Within MACE-MPA-0 (machine-learned potential), Cd substituting for Cu in CuAlTe2 (space group R-3m) (1 in 7) is found to have a substitution energy E_sub of -0.32 eV.